Computed values

Q: What does r²SCAN+rVV10 give for a W atom (in C4O4W; bonded to 4 C, and to 2 Ta of the surface) of the adsorbed product of the step W(CO)5* → W(CO)4* + CO* (earlier: W(CO)6 dissociates at its bond to CO) on adsorbate-free Ta (110) facet (θ = 0.81 nm⁻²) (remark: the product may have lower forms)?
A: The smallest bond length d(W–C) is 2.01 Å, the largest bonded W–C distance is 2.26 Å, the minimum W–Ta bond distance to the substrate is 2.65 Å, the max. W-Ta bond length (adsorbate-substrate) is 2.78 Å and the height h above the top non-H atom of the adsorbate-free slab is 2.1 Å.